| Formula | Space group | Method | Remark | Calculated band gap on the k-point mesh, which may exceed the true gap (0 if below 0.1 eV) [eV] |
|---|---|---|---|---|
| hexagonal Ho2Mn12GaGe11 | P6mm | PBE | 4f levels left out | 0.00 |
| orthorhombic LiTi2MnF10 | Fdd2 | PBE+U | - | 0.00 |
| triclinic RbK3VO4 | P-1 | PBE+U | - | 1.00 |
| orthorhombic Pb5ZrCr4O15 | Cmm2 | r2SCAN | - | 0.22 |
| monoclinic Na4NiV2O6 | C2/m | r2SCAN | - | 0.70 |
| W2FeB2 | P4/mbm | PBE | - | 0.00 |
| tetragonal DyCuNiSb2 | P4/nmm | PBE | 4f levels left out | 0.00 |
| tetragonal V2SeO6 | P4_2/mnm | r2SCAN | - | 0.00 |
| Gd2AgSiP | Cmc21 | PBE+U | - | 0.00 |
| cubic Fe5Pd5B2 | F-43m | PBE | - | 0.00 |
| orthorhombic Eu2AlGe3 | Pnma | PBE+U | - | 0.00 |
| orthorhombic InNiZrF7 | Cmcm | r2SCAN | - | 2.37 |